Computed values

Crystal; Symmetry; System; Theory; Remark; Result; measured
Zr2SnB; R-3m, No. 166; -; PBEsol+SOC; -; E_f -0.63 eV atom⁻¹; -
YAlO3; Pnma, No. 62; under biaxial strain of +3% in the (100) plane; hybrid DFT (HSE06); -; computed smallest valence-to-conduction band gap at the same k-point 7.039 eV; -
Ca4Bi2O; I4/mmm; +1.5% uniaxial strain along [100]; HSE12; -; computed smallest valence-to-conduction band gap at the same k-point 1.975 eV; -
W4CuAgGa2; Pm, No. 6; -; HSEsol; -; atomic volume 15.1 A^3/atom; -
MnFeSn2; P4/mmm, No. 123; -; DFT (PBEsol); not the ground state; magnetic moment 0.94 Bohr magnetons per atom; -
In3GaSe4; R3m, No. 160; under biaxial strain of +2% in the (0001) plane; HSE06+D3; -; "a 4.033 angstrom; c lattice constant 50.51 angstrom; mass density 5.113 g/cc; average nearest-neighbor distance ⟨dNN⟩ 2.616 angstrom; minimum first-shell distance around In 2.631 angstrom; d_max from In to its first coordination shell 2.791 angstrom"; -
ZrCrAs; Pnma, No. 62; -; DFT (r2SCAN); -; "polycrystalline transverse sound velocity 3.432 km s⁻¹; elastic Debye temperature θD 441.7 K"; -
AlB2-type NbB2; P6/mmm, No. 191; under biaxial strain of +3.6% in the (10-10) plane; WC; -; computed bandgap 0.00 eV; unstrained NbB2 (AlB2 type, P6/mmm): band gap = 0 eV (a metal, no gap)
Ag2ZnSnSTe3; Cm; -2% biaxial strain in the (001) plane; PBE0; -; computed smallest valence-to-conduction band gap at the same k-point 1.077 eV; -
SrTlO3; Pm-3m, No. 221; at the lattice parameters of BaTlO3; AM05; -; computed bandgap 0.00 eV; -
CuZnHgBS4; I-4, No. 82; -; DFT (PBEsol); -; direction-averaged hole mass mh (harmonic mean) 0.616 m_0; -
Sc4AsSe4; C2/m, No. 12; -; DFT (r2SCAN); -; E_f -1.92 eV atom⁻¹; -